First-principles data

harmonic transition-state theory on rev-vdW-DF2 gives the Langmuir–Hinshelwood step SiCH₃* + H* → CH₄* + Si* on Co/Si-terminated CoSi(100) (remark: this method missed its lab check on barriers) a base-10 logarithm of the per-site forward rate constant in s⁻¹ at 200 °C and unit coverages of -3.3, a base-10 logarithm of the per-site forward rate constant in s⁻¹ at 300 °C and unit coverages of -0.4, a base-10 logarithm of the per-site forward rate constant in s⁻¹ at 400 °C and unit coverages of 1.7 and a 300 °C reverse rate constant per site at unit coverages, log10(k/s⁻¹) of -1.1.